Simulation summary

LiY3Rh2 (space group P-3m1, trigonal) by DFT-r2SCAN → plasma frequency 3.49 eV, rms Fermi velocity 4.45 ×10⁵ m/s, resistivity times mean free path 19.0 ×10⁻¹⁶ Ω m², lowest plasma frequency 3.45 eV, highest plasma frequency 3.51 eV, resistivity times mean free path along best axis 18.8 ×10⁻¹⁶ Ω m²
Ni15O28 (space group P1, triclinic) by r²SCAN+U → gap slope with pressure -50.4 meV/GPa, calculated gap slope with log volume 1.72 eV, log moment slope with log volume -0.11, hydrostatic bulk modulus 34.1 GPa